DFT results

tetragonal intermetallic TiPtRhZn [I-4m2, No. 119]
functional: HSE06
theoretical band gap: 0.00 eV

tetragonal intermetallic YAu2In [I4/mmm, No. 139]
functional: HSE06
theoretical band gap: 0.00 eV

cubic strontium monoxide (SrO) [F-43m, No. 216], same cell size and shape as BaO
functional: r2SCAN
theoretical band gap: 2.43 eV
measured: unstrained SrO (Fm-3m): band gap 5.77 eV

CdHg3ZnSe5 [Imm2], at 2 GPa
functional: r²SCAN+rVV10
remark: doubtful: the gap is so narrow that the bands may be crossed or inverted
theoretical band gap: 0.08 eV

tetragonal magnesium selenide (MgSe) [P42/mnm, No. 136], +1.6% biaxial strain parallel to (100)
functional: M06
theoretical band gap: 4.33 eV
measured: unstrained MgSe (zincblende, F-43m): band gap 4.0 eV

tetragonal intermetallic LaCuGa2Al4 [P4/mmm, No. 123]
functional: r2SCAN
theoretical band gap: 0.00 eV

tetragonal intermetallic Ta3Be2 [P4/mbm, No. 127]
functional: LDA
theoretical band gap: 0.00 eV
measured: band gap 0 eV (tetragonal, a metal, no gap)

Zr2Pt2AlSb [I-42d]
functional: HSE06
theoretical band gap: 1.48 eV